First-principles data

Compound	Symmetry	Method	Remark	Energy relative to the composition-weighted average of Na₂CO₃ and Li₂CO₃ in their P63/mmc forms [meV/atom]
LiNa₃C₂O₆	P-6m2, no. 187	GGA-PBEsol	doubtful: the cell and its end members may not have kept one structure	38.19